Calculated properties

1. Ag2PbO2 in C2/c, +2.4% biaxial strain in the (010) plane, other dimensions held: PET-OMat-S (machine-learned potential) energy relative to the unstrained cell 7.522 meV/atom, mean in-plane stress, positive in tension 2.545 GPa
2. rhombohedral germanium telluride, applied [0001]–[1-100] shear of +0.75%: AM05 energy relative to the unstrained cell 0.170 meV/atom, shear stress 0.286 GPa
3. cubic ZrRhSb in No. 216, (110) in-plane biaxial strain of +1.5%, no out-of-plane cell relaxation: DFT (PBEsol) energy relative to the unstrained cell 9.091 meV/atom, mean in-plane stress, positive in tension 4.855 GPa
4. TaNO in I41md, -1.5% biaxial strain in the (001) plane: BEEF-vdW energy relative to the unstrained cell 7.128 meV/atom, mean in-plane stress, positive in tension -5.470 GPa
5. tetragonal magnesium acetylide (MgC2) in No. 136, under biaxial strain of +1% in the (001) plane: PET-OMat-S (machine-learned potential) energy relative to the unstrained cell 1.745 meV/atom, mean in-plane stress, positive in tension 2.122 GPa
6. monoclinic BeHgS2 in No. 8, under biaxial strain of +0.75% in the (001) plane: r2SCAN meta-GGA energy relative to the unstrained cell 0.740 meV/atom, mean in-plane stress, positive in tension 0.802 GPa
7. CdZn2S3 in I-4m2, +3% biaxial strain in the (001) plane: vdW-DF-cx energy relative to the unstrained cell 7.573 meV/atom, mean in-plane stress, positive in tension 1.863 GPa
8. LuIr in P63/mmc, +1.2% uniaxial strain along [0001]: MACE-MPA-0 (machine-learned potential) (remark: doubtful: it relaxed to a cell whose proportions differ from the given one's by over 8%) energy relative to the unstrained cell 1.075 meV/atom, uniaxial stress, positive in tension 1.317 GPa
9. SiC in P-6m2, -0.5% uniaxial strain along [11-20]: r2SCAN+rVV10 energy relative to the unstrained cell 0.546 meV/atom, uniaxial stress, positive in tension -2.472 GPa
10. tetragonal RbMgTlF4 in No. 107, (001) in-plane biaxial strain of +2.4%, no out-of-plane cell relaxation: r2SCAN meta-GGA energy relative to the unstrained cell 6.654 meV/atom, mean in-plane stress, positive in tension 2.542 GPa
11. CdSiPBi in I212121, -1.2% uniaxial strain along [010]: r2SCAN meta-GGA energy relative to the unstrained cell 0.605 meV/atom, uniaxial stress, positive in tension -0.614 GPa
12. monoclinic gold monosulfide (AuS) in No. 12, under biaxial strain of -2.25% in the (100) plane: r2SCAN+D3(BJ) energy relative to the unstrained cell 5.775 meV/atom, mean in-plane stress, positive in tension -1.888 GPa
13. tetragonal PbTiO3 in P4mm, +1.5% uniaxial strain along [110]: SevenNet-l3i5+D3(BJ) (machine-learned potential) energy relative to the unstrained cell 1.371 meV/atom, uniaxial stress, positive in tension 2.359 GPa
14. tetragonal LiHg2BSe4 in No. 82, under biaxial strain of +1.5% in the (001) plane: r2SCAN meta-GGA energy relative to the unstrained cell 2.052 meV/atom, mean in-plane stress, positive in tension 0.930 GPa
15. triclinic CuBiW2O8 in No. 1, under biaxial strain of +1% in the (001) plane: DFT (PBEsol) energy relative to the unstrained cell 1.470 meV/atom, mean in-plane stress, positive in tension 1.768 GPa
16. orthorhombic tantala (Ta2O5) in No. 65, under biaxial strain of +2% in the (001) plane: r2SCAN meta-GGA energy relative to the unstrained cell 19.59 meV/atom, mean in-plane stress, positive in tension 10.83 GPa
17. delafossite silver indium oxide in No. 166, +2.4% [1-100] uniaxial strain, lateral dimensions fixed: DFT-LDA energy relative to the unstrained cell 4.486 meV/atom, uniaxial stress, positive in tension 4.098 GPa
18. Pb6S5 in C2/m, +2% biaxial strain in the (001) plane: PET-OMAD-S (machine-learned potential) energy relative to the unstrained cell 2.919 meV/atom, mean in-plane stress, positive in tension 0.909 GPa
19. tetragonal CsAgPo in No. 129, under biaxial strain of +1% in the (001) plane: r2SCAN+SOC energy relative to the unstrained cell 0.583 meV/atom, mean in-plane stress, positive in tension 0.256 GPa
20. trigonal Ga9NAs8 in No. 157, under biaxial strain of +2.4% in the (10-10) plane: r2SCAN+rVV10 energy relative to the unstrained cell 12.41 meV/atom, mean in-plane stress, positive in tension 3.898 GPa
21. Ba5Te3SSe in Cm, +5.4% shear strain between [001] and [010]: r2SCAN meta-GGA energy relative to the unstrained cell 9.847 meV/atom, shear stress 1.455 GPa
22. chalcopyrite magnesium silicon arsenide, (100) in-plane biaxial strain of +1.6%, no out-of-plane cell relaxation: PET-OMAD-S+D3(BJ) (machine-learned potential) energy relative to the unstrained cell 4.846 meV/atom, mean in-plane stress, positive in tension 2.068 GPa
23. Ga3Al3P2Sb4 in P3m1, +1.5% uniaxial strain along [11-20], other dimensions held: DFT-LDA energy relative to the unstrained cell 1.730 meV/atom, uniaxial stress, positive in tension 1.553 GPa
24. half-Heusler LiZnAs in F-43m, -1% uniaxial strain along [110]: SCAN+rVV10 energy relative to the unstrained cell 0.668 meV/atom, uniaxial stress, positive in tension -1.358 GPa
25. monoclinic ordered Ac2Se1.5S0.5Te in No. 8, +1% [010] uniaxial strain, lateral dimensions fixed: DFT (PBEsol) energy relative to the unstrained cell 0.804 meV/atom, uniaxial stress, positive in tension 0.756 GPa
26. trigonal CsNaSeF6 in No. 149, (0001) in-plane biaxial strain of +2%, no out-of-plane cell relaxation: PET-MAD-S 1.6 (machine-learned potential) energy relative to the unstrained cell 2.616 meV/atom, mean in-plane stress, positive in tension 0.993 GPa
27. monoclinic KTl2InBr4 in No. 10, under biaxial strain of -0.8% in the (100) plane: DFT (PBEsol) energy relative to the unstrained cell 0.226 meV/atom, mean in-plane stress, positive in tension -0.129 GPa
28. BaGeO3 in R-3, +1% biaxial strain in the (11-20) plane, other dimensions held: DFT (PBEsol) energy relative to the unstrained cell 1.947 meV/atom, mean in-plane stress, positive in tension 2.171 GPa
29. tetragonal ordered Mg0.5Zn0.5SnAs2 in No. 82, under biaxial strain of +2% in the (100) plane: DFT (PBEsol) energy relative to the unstrained cell 4.450 meV/atom, mean in-plane stress, positive in tension 1.314 GPa
30. Rb2Zn2OSe2 in C2/m, -2% uniaxial strain along [100]: DFT-LDA energy relative to the unstrained cell 2.610 meV/atom, uniaxial stress, positive in tension -1.872 GPa
31. BaZrO3 in I4/mcm, -1.5% biaxial strain in the (001) plane: r2SCAN-L energy relative to the unstrained cell 7.041 meV/atom, mean in-plane stress, positive in tension -4.647 GPa
32. orthorhombic CdPtSn2O6 in No. 65, uniaxially strained by +0.75% along [001]: MACE-MPA-0 (machine-learned potential) energy relative to the unstrained cell 0.400 meV/atom, uniaxial stress, positive in tension 1.295 GPa